Simulation summary

[LAK on r2SCAN geometries] amorphous Ga-Zn oxide (Ga:Zn = 2:1), Ga atom (neighbours O at 1.78, 1.87 and 1.89 Å; nearest metal Ga at 2.77 Å; 1.82 Å from the defect) with the most spin in its sphere at an O vacancy (charge +1; the missing O was bonded to 2 Ga and 2 Zn; nearest metals Ga at 1.8 Å, Ga at 2.0 Å, Zn at 2.5 Å, Zn at 2.5 Å and Zn at 2.8 Å) (remark: not checked against measurements; a learned potential made the glass; the isotropic part lacks core polarization; this form is never the stable one in HSE06): isotropic average Tr(A)/3 of the ⁶⁹Ga hyperfine tensor = 1112 MHz, smallest-magnitude principal component of the ⁶⁹Ga HFC tensor = 1059 MHz, ⁶⁹Ga hyperfine principal value (intermediate in magnitude) = 1062 MHz, largest-magnitude ⁶⁹Ga A-tensor principal component = 1215 MHz
[r2SCAN] amorphous In-Ga oxide (In:Ga = 2:1), Ga atom (neighbours O at 1.82, 1.86 and 1.88 Å; nearest metal In at 3.25 Å; 2.13 Å from the defect) with the most spin in its sphere at an O vacancy (charge +1; the missing O was bonded to 1 In and 2 Ga; nearest metals Ga at 2.1 Å, Ga at 2.5 Å, In at 2.6 Å, In at 3.3 Å and Ga at 3.3 Å) (remark: not checked against measurements; a learned potential made the glass; it may ionize in a larger cell; this method's Ga and In couplings were 30 to 70% too small in two measured radicals; the isotropic part lacks core polarization; this form is never the stable one in HSE06): isotropic average Tr(A)/3 of the ⁶⁹Ga hyperfine tensor = 2232 MHz, smallest-magnitude principal component of the ⁶⁹Ga HFC tensor = 2173 MHz, ⁶⁹Ga hyperfine principal value (intermediate in magnitude) = 2174 MHz, largest-magnitude ⁶⁹Ga A-tensor principal component = 2349 MHz
[LAK on r2SCAN geometries] Ga-Zn-O in the amorphous phase (Ga:Zn at. ratio 5:1), Ga atom (neighbours O at 1.82, 1.82 and 1.90 Å; H at 1.98 Å; nearest metal Ga at 2.73 Å; 1.61 Å from the defect) at an O vacancy holding one H (charge 0; as H on metal; the missing O was bonded to 3 Ga and 1 Zn; nearest metals Ga at 1.6 Å, Ga at 1.9 Å, Ga at 2.3 Å, Zn at 2.7 Å and Ga at 3.4 Å) (remark: not checked against measurements; a learned potential made the glass; the isotropic part lacks core polarization; this form is never the stable one in HSE06): isotropic average Tr(A)/3 of the ⁶⁹Ga hyperfine tensor = 462 MHz, smallest-magnitude principal component of the ⁶⁹Ga HFC tensor = 422 MHz, ⁶⁹Ga hyperfine principal value (intermediate in magnitude) = 428 MHz, largest-magnitude ⁶⁹Ga A-tensor principal component = 537 MHz
[r2SCAN] a-In–Ga–Zn–O with cation ratio In:Ga:Zn = 5:1:6, Ga atom (neighbours O at 1.80, 1.82 and 1.86 Å; nearest metal Zn at 3.03 Å; 1.72 Å from the defect) with the most spin in its sphere at an O vacancy (charge +1; the missing O was bonded to 1 In, 1 Ga and 2 Zn; nearest metals Ga at 1.7 Å, Zn at 1.8 Å, Zn at 2.0 Å, In at 2.6 Å and Zn at 3.3 Å) (remark: not checked against measurements; a learned potential made the glass; this method's Ga and In couplings were 30 to 70% too small in two measured radicals; the isotropic part lacks core polarization; this form is never the stable one in HSE06): isotropic average Tr(A)/3 of the ⁶⁹Ga hyperfine tensor = 574 MHz, smallest-magnitude principal component of the ⁶⁹Ga HFC tensor = 527 MHz, ⁶⁹Ga hyperfine principal value (intermediate in magnitude) = 529 MHz, largest-magnitude ⁶⁹Ga A-tensor principal component = 667 MHz
[LAK on r2SCAN geometries] amorphous In-Ga-Zn oxide (In:Ga:Zn = 2:1:1), Ga atom (neighbours O at 1.79, 1.80 and 1.82 Å; nearest metal In at 2.96 Å; 1.85 Å from the defect) at an O vacancy (charge +1; the missing O was bonded to 2 In and 1 Ga; nearest metals Ga at 1.8 Å, In at 2.1 Å, In at 2.4 Å, In at 2.8 Å and Ga at 3.4 Å) (remark: not checked against measurements; a learned potential made the glass; the isotropic part lacks core polarization; this form is never the stable one in HSE06): isotropic average Tr(A)/3 of the ⁶⁹Ga hyperfine tensor = 257 MHz, smallest-magnitude principal component of the ⁶⁹Ga HFC tensor = 214 MHz, ⁶⁹Ga hyperfine principal value (intermediate in magnitude) = 217 MHz, largest-magnitude ⁶⁹Ga A-tensor principal component = 340 MHz
[HSE06 on r2SCAN geometries] a-In–Ga–Zn–O with cation ratio In:Ga:Zn = 1:2:1, Ga atom (neighbours O at 1.86, 1.87 and 1.94 Å; H at 2.19 Å; nearest metal Zn at 2.72 Å; 1.88 Å from the defect) with the most spin in its sphere at an O vacancy holding one H (charge 0; as H on metal; the missing O was bonded to 2 In and 1 Ga; nearest metals Zn at 1.7 Å, Ga at 1.9 Å, In at 2.4 Å, In at 2.5 Å and In at 3.8 Å) (remark: not checked against measurements; a learned potential made the glass; it may ionize in a larger cell; this method's Ga and In couplings were 30 to 70% too small in two measured radicals; the isotropic part lacks core polarization; this form is never the stable one in HSE06): isotropic average Tr(A)/3 of the ⁶⁹Ga hyperfine tensor = 2580 MHz, smallest-magnitude principal component of the ⁶⁹Ga HFC tensor = 2522 MHz, ⁶⁹Ga hyperfine principal value (intermediate in magnitude) = 2522 MHz, largest-magnitude ⁶⁹Ga A-tensor principal component = 2695 MHz
[HSE06 on r2SCAN geometries] Ga-Zn-O in the amorphous phase (Ga:Zn at. ratio 1:2), Ga atom (neighbours O at 1.84, 1.84, 1.86 and 1.88 Å; nearest metal Zn at 2.75 Å; 4.42 Å from the defect) at an O vacancy (charge +1; the missing O was bonded to 4 Zn; nearest metals Zn at 1.7 Å, Zn at 2.1 Å, Zn at 2.1 Å, Zn at 2.6 Å and Zn at 3.2 Å) (remark: not checked against measurements; a learned potential made the glass; this method's Ga and In couplings were 30 to 70% too small in two measured radicals; the isotropic part lacks core polarization; this form is never the stable one in HSE06): isotropic average Tr(A)/3 of the ⁶⁹Ga hyperfine tensor = 110 MHz, smallest-magnitude principal component of the ⁶⁹Ga HFC tensor = 105 MHz, ⁶⁹Ga hyperfine principal value (intermediate in magnitude) = 105 MHz, largest-magnitude ⁶⁹Ga A-tensor principal component = 119 MHz
[HSE06 on r2SCAN geometries] low-density a-InGaZnO4 model with ρ = 5.24 g·cm⁻³, Ga atom (neighbours O at 1.84, 1.85, 1.89 and 1.97 Å; nearest metal In at 3.06 Å; 1.76 Å from the defect) at an O vacancy (charge +1; the missing O was bonded to 2 Ga and 1 Zn; nearest metals Ga at 1.8 Å, Ga at 1.8 Å, Zn at 2.2 Å, Ga at 3.2 Å and In at 3.4 Å) (remark: not checked against measurements; a learned potential made the glass; this method's Ga and In couplings were 30 to 70% too small in two measured radicals; the isotropic part lacks core polarization; this form is never the stable one in HSE06): isotropic average Tr(A)/3 of the ⁶⁹Ga hyperfine tensor = 317 MHz, smallest-magnitude principal component of the ⁶⁹Ga HFC tensor = 295 MHz, ⁶⁹Ga hyperfine principal value (intermediate in magnitude) = 297 MHz, largest-magnitude ⁶⁹Ga A-tensor principal component = 358 MHz
[HSE06 on r2SCAN geometries] amorphous Ga-Zn oxide (Ga:Zn = 1:1), Ga atom (neighbours O at 1.77, 1.88, 1.90 and 1.92 Å; nearest metal Ga at 2.79 Å; 2.38 Å from the defect) at an O vacancy holding two H (charge +1; as two H on metals; the missing O was bonded to 2 Ga and 1 Zn; nearest metals Ga at 2.0 Å, Zn at 2.0 Å, Ga at 2.4 Å, Zn at 3.1 Å and Ga at 3.2 Å) (remark: a learned potential made the glass; the structure isn't a minimum in HSE06; this method's Ga and In couplings were 30 to 70% too small in two measured radicals; the isotropic part lacks core polarization; this form is never the stable one in HSE06): isotropic average Tr(A)/3 of the ⁶⁹Ga hyperfine tensor = -21.7 MHz, smallest-magnitude principal component of the ⁶⁹Ga HFC tensor = -17.3 MHz, ⁶⁹Ga hyperfine principal value (intermediate in magnitude) = -23.5 MHz, largest-magnitude ⁶⁹Ga A-tensor principal component = -24.3 MHz
[HSE06 on r2SCAN geometries] In-Ga-O in the amorphous phase (In:Ga at. ratio 1:5), Ga atom (neighbours O at 1.81, 1.84, 2.01 and 2.04 Å; nearest metal Ga at 2.82 Å; 3.49 Å from the defect) at an O vacancy (charge +1; the missing O was bonded to 3 Ga; nearest metals Ga at 1.5 Å, Ga at 1.9 Å, Ga at 2.1 Å, Ga at 3.2 Å and Ga at 3.5 Å) (remark: not checked against measurements; a learned potential made the glass; this method's Ga and In couplings were 30 to 70% too small in two measured radicals; the isotropic part lacks core polarization; this form is never the stable one in HSE06): isotropic average Tr(A)/3 of the ⁶⁹Ga hyperfine tensor = 89.0 MHz, smallest-magnitude principal component of the ⁶⁹Ga HFC tensor = 84.0 MHz, ⁶⁹Ga hyperfine principal value (intermediate in magnitude) = 84.0 MHz, largest-magnitude ⁶⁹Ga A-tensor principal component = 99.0 MHz
[HSE06 on r2SCAN geometries] amorphous form of Ga2O3, Ga atom (neighbours O at 1.87, 1.88, 1.89 and 2.28 Å; H at 1.69 Å; nearest metal Ga at 2.83 Å; 1.69 Å from the defect) at an O vacancy holding one H (charge 0; as H on metal; the missing O was bonded to 3 Ga; nearest metals Ga at 1.7 Å, Ga at 2.0 Å, Ga at 2.2 Å, Ga at 3.0 Å and Ga at 3.4 Å) (remark: not checked against measurements; a learned potential made the glass; this method's Ga and In couplings were 30 to 70% too small in two measured radicals; the isotropic part lacks core polarization; this form is never the stable one in HSE06): isotropic average Tr(A)/3 of the ⁶⁹Ga hyperfine tensor = 715 MHz, smallest-magnitude principal component of the ⁶⁹Ga HFC tensor = 687 MHz, ⁶⁹Ga hyperfine principal value (intermediate in magnitude) = 690 MHz, largest-magnitude ⁶⁹Ga A-tensor principal component = 767 MHz
[r2SCAN] a-In–Ga–Zn–O with cation ratio In:Ga:Zn = 1:3:2, Ga atom (neighbours O at 1.85, 1.88 and 1.89 Å; nearest metal Ga at 2.87 Å; 1.87 Å from the defect) with the most spin in its sphere at an O vacancy holding one H (charge 0; as H on metal; the missing O was bonded to 3 Ga; nearest metals Ga at 1.9 Å, Ga at 1.9 Å, Ga at 2.0 Å, Ga at 3.3 Å and Ga at 3.3 Å) (remark: not checked against measurements; a learned potential made the glass; it may ionize in a larger cell; this method's Ga and In couplings were 30 to 70% too small in two measured radicals; the isotropic part lacks core polarization; this form is never the stable one in HSE06): isotropic average Tr(A)/3 of the ⁶⁹Ga hyperfine tensor = 3599 MHz, smallest-magnitude principal component of the ⁶⁹Ga HFC tensor = 3521 MHz, ⁶⁹Ga hyperfine principal value (intermediate in magnitude) = 3523 MHz, largest-magnitude ⁶⁹Ga A-tensor principal component = 3752 MHz